crystal	space group	system	functional	remark	surface energy per unit area [J/m2]
Be2SiO4 (beryllium silicate)	I-4	(100) surface plane	r²SCAN	-	1.25
Br2Cl9Cs4ISb2(112) surface	I-4m2	-	r²SCAN	-	0.08
C5TaW4(071) surface	Amm2	-	r²SCAN	-	3.72
Ba4Sb2Se(001) surface	I-42d	-	r2SCAN+rVV10	may be polar	0.65